{"formula": "CoMg2", "sg": "#164", "xc": "PET-OMat-S (machine-learned potential)", "atomic volume [Å³/atom]": 17.1}
{"formula": "Cd2BiAsS6", "sg": "#162", "case": "ordered P-31m structure with 67% unlike-atom pairs", "xc": "PET-MAD-S 1.6 (machine-learned potential)", "atomic volume [Å³/atom]": 25.2}